DFT results

r2SCAN-D4//ωB97X-D3(BJ) gives the gas-phase dissociative electron attachment e⁻ + AlH(NMe2) → AlH + NMe2⁻ (remark: not checked against measurements) a thermochemical threshold energy at 0 K of 2.22 eV. PBE0-D3(BJ)//ωB97X-D3(BJ) predicts that ion-pair production in the gas phase (e + W(C6H6)(CO)3 → C6H6⁺ + W(CO)3⁻ + e) (remark: not checked against measurements) has a thermochemical threshold energy at 0 K of 10.53 eV. B2GP-PLYP-D3(BJ)//ωB97X-D3(BJ) gives the gas-phase dissociative electron attachment e⁻ + MoO2(OiPr) → MoO(OiPr) + O⁻ (remark: not checked against measurements) a thermochemical threshold energy at 0 K of 5.21 eV. r2SCAN-D4//ωB97X-D3(BJ) gives the gas-phase dissociative ionization e⁻ + AlHMeCl → AlHCl + CH3⁺ + 2 e⁻ (remark: not checked against measurements) a thermochemical threshold energy at 0 K of 13.40 eV. ωB97M-V//ωB97X-D3(BJ) predicts that the gas-phase dissociative ionization e⁻ + InMe2(NMe3) → InMe2⁺ + NMe3 + 2 e⁻ (remark: not checked against measurements) has a thermochemical threshold energy at 0 K of 6.50 eV. ωB97M-V//ωB97X-D3(BJ) predicts that the NO⁺ + Rh(CO)2 + 2e⁻ fragmentation channel of gas-phase Rh(CO)2(NO) under electron impact (remark: not checked against measurements; unsure, as CCSD(T) disagrees) has a thermochemical threshold energy at 0 K of 10.93 eV. PBE0-D3(BJ)//ωB97X-D3(BJ) predicts that the gas-phase dissociative electron attachment e⁻ + Zr(vinyl)(OMe)3 → Zr(vinyl)(OMe)2⁻ (rearranged) + OCH3 (remark: not checked against measurements; a ground state's spin is unsure) has a thermochemical threshold energy at 0 K of 4.62 eV. ωB97M-V//ωB97X-D3(BJ) gives the gas-phase reaction e + CH3F → CH2F + H⁺ + 2e a thermochemical threshold energy at 0 K of 17.72 eV. B2GP-PLYP-D3(BJ)//ωB97X-D3(BJ) predicts that the production of PF3⁻ plus Ni(CO)3 by dissociative attachment of a free electron to vapor-phase Ni(CO)3(PF3) (remark: not checked against measurements) has a thermochemical threshold energy at 0 K of 1.94 eV. PBE0-D3(BJ)//ωB97X-D3(BJ) gives the reaction LaBr2(NH2)(g) + e⁻ → LaBr2⁺(g) + NH2⁻(g) + e⁻ (remark: not checked against measurements) a thermochemical threshold energy at 0 K of 9.53 eV. r2SCAN-D4//ωB97X-D3(BJ) predicts that the gas-phase dissociative ionization e⁻ + BH2(PH3) → BH2 + PH3⁺ + 2 e⁻ (remark: not checked against measurements) has a thermochemical threshold energy at 0 K of 11.38 eV. B2GP-PLYP-D3(BJ)//ωB97X-D3(BJ) predicts that the gas-phase dissociative electron attachment e⁻ + Ir(EtCp)(C2H4) → Ir(C2H4) + EtCp⁻ (remark: not checked against measurements) has a thermochemical threshold energy at 0 K of 2.47 eV. PBE0-D3(BJ)//ωB97X-D3(BJ) predicts that the gas-phase dissociative electron attachment e⁻ + Ge(NHMe)(NEtMe) → Ge(NHMe)⁻ + NEtMe (remark: not checked against measurements; a ground state's spin is unsure) has a thermochemical threshold energy at 0 K of 2.61 eV. PBE0-D3(BJ)//ωB97X-D3(BJ) gives the gas-phase dissociative ionization e⁻ + SiMe3(OiPr) → SiMe3 + OiPr⁺ (rearranged) + 2 e⁻ (remark: not checked against measurements) a thermochemical threshold energy at 0 K of 10.47 eV. ωB97M-V//ωB97X-D3(BJ) gives the gas-phase dissociative electron attachment e⁻ + MoH2Cl4 → MoH2Cl3 + Cl⁻ (remark: not checked against measurements; the neutral has a lower form) a thermochemical threshold energy at 0 K of -1.86 eV. PBE0-D3(BJ)//ωB97X-D3(BJ) gives the production of OH⁻ plus NO by dissociative attachment of a free electron to vapor-phase HONO (parent molecule: nitrous acid) (remark: not checked against measurements) a thermochemical threshold energy at 0 K of 0.51 eV.